Computed values

Li3NbO4 in I-42m, no. 121
functional: PBEsol
remark: doubtful
hole mass (harmonic mean over directions): 2.193 m_e

Al6P2As3Sb in Pmm2
functional: mTASK
hole mass (harmonic mean over directions): 0.339 m_e

Na2In3Br2Cl3 in Cm, no. 8
functional: r2SCAN
remark: doubtful
hole mass (harmonic mean over directions): 1.768 m_e

NaKH2 in R3m, no. 160
functional: PBEsol
hole mass (harmonic mean over directions): 1.167 m_e